DFT results

| compound | space group | method | lowest Γ-point phonon frequency excluding acoustic modes (imaginary reported as negative) [cm^-1] | λ_e-ph | mean free path of electrons at room temperature [nm] |
|---|---|---|---|---|---|
| SrCuGa2Sn | #44 | PBEsol | 57.48 | 0.483 | 8.239 |